DFT-HSE06 run on wurtzite MgSe, -2.25% uniaxial deformation along [11-20], cell otherwise fixed finished: m_e* = 0.21 m0
DFT-PBEsol run on NbCo4Pt (F-43m) finished: ΔE_f = -0.2 eV per atom